Compound	Space group	Theory	Result
CsRbAu₂ZrTe₄	P2	r2SCAN+rVV10	energy above hull 4 meV/atom; cohesive energy 3.68 eV/atom; density 6.57 g/cm³; formation energy with spin-orbit coupling -0.871 eV/atom
Cu₃Zn(P₂O₇)₂	P2₁/c	r²SCAN	energy above hull 52 meV/atom; cohesive energy 4.88 eV/atom; density 4.10 g/cm³